DFT results

Hf2MnTe4 (space group C2/m) / DFT (r2SCAN) / net spin moment 0.55 μB per atom
Pd4SnU (space group F-43m) / DFT (r2SCAN) / net spin moment 0.43 μB per atom
Al4CuMnNi2 (space group P4/mmm) / DFT-PBEsol / net spin moment 0.30 μB per atom
Cu2InMnSe4 (space group I-42m) / hybrid DFT (HSE06) / net spin moment 0.50 μB per atom
AlCo6Ni (space group P4/mmm) / DFT (r2SCAN) / net spin moment 1.38 μB per atom
GeMn2 (space group P63/mmc), AFM, alternating (11-20) planes / PBEsol+SOC / net spin moment 0.00 μB per atom
CrHf2Mn (space group Fm-3m), ε_[111] = -2%, uniaxial / DFT (LDA) / net spin moment 0.51 μB per atom
Fe3Ir2Pt4Ni3 (space group P2/m), on the lattice of Fe3Co2Pt4Ni3 / hybrid DFT (HSE06) / net spin moment 1.36 μB per atom